Simulation summary

1. wurtzite ZnS (P6_3mc), -4.5% uniaxial strain along [1-100]: DFT-HSE06 calculated electronic band gap 3.32 eV [observed: unstrained ZnS (2H, P63mc): band gap = 3.91 eV (2 K, gap at Gamma)]
2. K2H2Se (C2/c): PBEsol+SOC (remark: doubtful) hole effective mass (harmonic mean over directions) 3.660 m_0
3. Al3BSb2As2 (Amm2): HSE12s mixing energy relative to Al3BSb4 and Al3BAs4 in the Amm2 structure 47.40 meV/atom
4. BaPbS2 (Pm): GLLB-SC hole effective mass (harmonic mean over directions) 0.502 m_0